Within vdW-DF2, the clean (0001) surface of ruthenium with adsorbed chlorotrimethylsilane (coverage 0.99 × 10¹⁴ cm⁻², molecular state) (remark: at best metastable, as a reacted form is lower in r2SCAN+rVV10) is found to have a d_min(Cl_ads-Ru_surf) of 2.86 angstrom. Within r²SCAN+rVV10, PCl3 adsorbed on bare RuAl(110) (coverage 1.00 per nm², intact) (remark: at best metastable, as a reacted form is lower in r2SCAN+rVV10) is found to have a d_min(Cl_ads-Ru_surf) of 2.46 angstrom, a d_min(P_ads-Ru_surf) of 2.14 angstrom and a largest Δr(P–Cl) upon adsorption of 0.191 angstrom. the MoCl₅/RuO₂(110) adsorption system with a bare substrate (coverage 0.85 × 10¹⁴ cm⁻², molecular state) was studied in rev-vdW-DF2 (remark: at best metastable, as a reacted form is lower in r2SCAN+rVV10), where its d_min(Cl_ads-Ru_surf) equals 2.41 angstrom.